DFT results

## amorphous In-Ga oxide (In:Ga = 2:1), O atom (bonded to 3 Ga at 1.83 to 2.22 Å), defect-free, quenched sample 6
LAK on r²SCAN geometries results
remark: such values missed their lab check; a learned potential made the glass
oxygen-17 quadrupolar coupling C_Q: 4.87 MHz

## amorphous multicomponent oxide with In, Ga and Zn cations in a mole ratio of 3:2:1, O atom (bonded to 4 In; 3.77 Å from the defect) at interstitial H (charge +1; as a hydroxyl; nearest metals Ga at 2.2 Å, Ga at 2.4 Å, Zn at 2.5 Å, In at 3.0 Å and In at 3.0 Å)
LAK on r²SCAN geometries results
remark: such values missed their lab check; a learned potential made the glass; the sign means little, as η is near 1
oxygen-17 quadrupolar coupling C_Q: 2.29 MHz

## amorphous multicomponent oxide with In, Ga and Zn cations in a mole ratio of 4:1:1, O atom (bonded to 4 In; 3.87 Å from the defect) at interstitial H (charge -1; as a hydroxyl; nearest metals In at 2.6 Å, In at 2.7 Å, In at 2.7 Å, In at 2.7 Å and In at 2.7 Å)
DFT-r2SCAN results
remark: such values missed their lab check; a learned potential made the glass; the structure isn't a minimum in HSE06; it may ionize in a larger cell; metals trap two of the electrons, and in HSE06 such forms are almost never as stable as charge +1
oxygen-17 quadrupolar coupling C_Q: -3.40 MHz
EFG asymmetry parameter η: 0.43

## amorphous Ga-Zn oxide (Ga:Zn = 1:2), O atom (bonded to 2 Ga and 1 Zn; 3.43 Å from the defect) at interstitial H (charge -1; as a hydroxyl; nearest metals Zn at 2.4 Å, Zn at 2.6 Å, Zn at 2.6 Å, Zn at 2.6 Å and Zn at 2.7 Å)
HSE06 on r²SCAN geometries results
remark: such values missed their lab check; a learned potential made the glass; metals trap two of the electrons, and in HSE06 such forms are almost never as stable as charge +1; includes a lasting rearrangement of the glass
oxygen-17 quadrupolar coupling C_Q: 4.99 MHz

## a-In-Ga-O (cation ratio In:Ga = 1:2), O atom (bonded to 3 Ga at 1.86 to 1.97 Å), pristine, quenched model 8
r²SCAN with semicore states results
remark: such values missed their lab check; a learned potential made the glass
oxygen-17 quadrupolar coupling C_Q: 5.65 MHz

## amorphous Ga-Zn oxide (Ga:Zn = 2:1), O atom (bonded to 2 Ga and 1 Zn; 2.79 Å from the defect) at an O vacancy (charge +2; the missing O was bonded to 2 Ga and 1 Zn; nearest metals Zn at 1.9 Å, Ga at 1.9 Å, Ga at 3.0 Å, Zn at 3.3 Å and Ga at 3.5 Å)
HSE06 on r²SCAN geometries results
remark: such values missed their lab check; a learned potential made the glass
oxygen-17 quadrupolar coupling C_Q: 5.29 MHz

## amorphous multicomponent oxide with In, Ga and Zn cations in a mole ratio of 2:1:3, O atom (bonded to 1 In and 3 Zn at 1.89 to 2.27 Å), pristine, quenched model 3
r²SCAN with semicore states results
remark: such values missed their lab check; a learned potential made the glass
oxygen-17 quadrupolar coupling C_Q: 1.91 MHz

## amorphous Ga-Zn oxide (Ga:Zn = 5:1), O atom (bonded to 2 Ga and 1 Zn; 3.94 Å from the defect) at interstitial H (charge -1; as H on metal; nearest metals Ga at 1.6 Å, Zn at 1.9 Å, Ga at 3.0 Å, Ga at 3.2 Å and Ga at 3.2 Å)
HSE06 on r²SCAN geometries results
remark: such values missed their lab check; a learned potential made the glass; usually not the lowest form at this charge
oxygen-17 quadrupolar coupling C_Q: -3.01 MHz

## a-In-Ga-O (cation ratio In:Ga = 1:5), O atom (bonded to 1 In and 2 Ga at 1.88 to 2.17 Å), pristine, quenched model 8
r²SCAN with semicore states results
remark: such values missed their lab check; a learned potential made the glass; the sign means little, as η is near 1
oxygen-17 quadrupolar coupling C_Q: -3.01 MHz

## amorphous In-Ga-Zn oxide (In:Ga:Zn = 1:3:6), O atom (of a hydroxyl; neighbours In at 2.10 Å (which has 5 O), Zn at 2.26 Å (5 O), In at 2.28 Å (5 O); H at 0.990 Å; 0.99 Å from the defect) at an O vacancy holding two H (charge +2; as one H on metal and a hydroxyl; the missing O was bonded to 3 In and 1 Zn; nearest metals In at 2.2 Å, In at 2.4 Å, Zn at 2.5 Å, In at 3.1 Å and In at 3.2 Å)
LAK on r²SCAN geometries results
remark: such values missed their lab check; a learned potential made the glass
oxygen-17 quadrupolar coupling C_Q: -5.50 MHz
EFG asymmetry parameter η: 0.35

## a-Ga-Zn-O (cation ratio Ga:Zn = 1:5), O atom (bonded to 1 Ga and 3 Zn at 1.85 to 2.14 Å), pristine, quenched model 6
LAK on r²SCAN geometries results
remark: such values missed their lab check; a learned potential made the glass
oxygen-17 quadrupolar coupling C_Q: -3.24 MHz

## low-density amorphous InGaZnO4 (5.24 g/cm³), O atom (neighbours Ga at 1.85 Å (which has 4 O), In at 2.06 Å (4 O), In at 2.10 Å (4 O); 2.82 Å from the defect) at an O vacancy with one H 3.7 Å away (charge -1; as H on metal; the missing O was bonded to 1 In and 2 Zn; the metals nearest to the vacant site are In at 1.7 Å, Zn at 1.8 Å, Zn at 1.9 Å, Zn at 2.5 Å and Zn at 3.2 Å)
DFT-r2SCAN results
remark: such values missed their lab check; a learned potential made the glass; metals trap two of the electrons, and in HSE06 such forms are almost never as stable as charge +1
oxygen-17 quadrupolar coupling C_Q: 4.35 MHz
EFG asymmetry parameter η: 0.22

## amorphous In-Ga-Zn oxide (In:Ga:Zn = 1:4:1), O atom (bonded to 1 In and 3 Ga; 2.68 Å from the defect) at an O vacancy (charge 0; the missing O was bonded to 2 Ga; nearest metals Ga at 1.7 Å, Ga at 1.7 Å, Zn at 2.7 Å, Ga at 2.9 Å and Zn at 3.1 Å)
LAK on r²SCAN geometries results
remark: such values missed their lab check; a learned potential made the glass
oxygen-17 quadrupolar coupling C_Q: 3.51 MHz

## a-In-Ga-O (cation ratio In:Ga = 3:1), O atom (bonded to 1 In and 2 Ga at 1.82 to 2.29 Å), pristine, quenched model 5
r²SCAN with semicore states results
remark: such values missed their lab check; a learned potential made the glass
oxygen-17 quadrupolar coupling C_Q: 4.33 MHz

## amorphous In-Ga-Zn oxide (In:Ga:Zn = 10:1:1), O atom (bonded to 1 In and 2 Ga at 1.87 to 2.07 Å), defect-free, quenched sample 6
r²SCAN with semicore states results
remark: such values missed their lab check; a learned potential made the glass
oxygen-17 quadrupolar coupling C_Q: 5.85 MHz

## a-In-Zn-O (cation ratio In:Zn = 2:1), O atom (bonded to 3 In; to 2 In and 1 Zn without the defect; 3.57 Å from the defect) at an O vacancy holding one H (charge +1; as H on metal; the missing O was bonded to 3 In and 1 Zn; nearest metals In at 2.3 Å, In at 2.4 Å, In at 2.4 Å, Zn at 2.7 Å and In at 2.9 Å)
DFT-r2SCAN results
remark: such values missed their lab check; a learned potential made the glass; the structure isn't a minimum in HSE06; includes a lasting rearrangement of the glass; the sign means little, as η is near 1
oxygen-17 quadrupolar coupling C_Q: 4.00 MHz
EFG asymmetry parameter η: 0.93

## amorphous In-Ga-Zn oxide (In:Ga:Zn = 2:3:1), O atom (bonded to 1 In and 2 Ga at 1.88 to 2.08 Å), defect-free, quenched sample 4
LAK on r²SCAN geometries results
remark: such values missed their lab check; a learned potential made the glass
oxygen-17 quadrupolar coupling C_Q: 4.68 MHz

## a-Ga-Zn-O (cation ratio Ga:Zn = 1:1), O atom (of a hydroxyl; neighbours Zn at 1.99 Å (which has 4 O), Zn at 2.03 Å (4 O), Zn at 2.10 Å (4 O); H at 1.007 Å; 1.01 Å from the defect) at interstitial H (charge -1; as a hydroxyl; nearest metals Zn at 2.4 Å, Zn at 2.4 Å, Zn at 2.5 Å, Zn at 2.6 Å and Ga at 2.7 Å)
LAK on r²SCAN geometries results
remark: such values missed their lab check; a learned potential made the glass; metals trap two of the electrons; includes a lasting rearrangement of the glass
oxygen-17 quadrupolar coupling C_Q: -3.54 MHz
EFG asymmetry parameter η: 0.26

## amorphous multicomponent oxide with In, Ga and Zn cations in a mole ratio of 3:1:1, O atom (bonded to 1 In and 2 Ga; 2.79 Å from the defect) at an O vacancy holding one H (charge +1; as H on metal; the missing O was bonded to 2 In and 1 Ga; nearest metals Ga at 1.8 Å, In at 2.1 Å, In at 2.6 Å, In at 3.2 Å and In at 3.7 Å)
DFT-r2SCAN results
remark: such values missed their lab check; a learned potential made the glass
oxygen-17 quadrupolar coupling C_Q: 3.74 MHz
EFG asymmetry parameter η: 0.58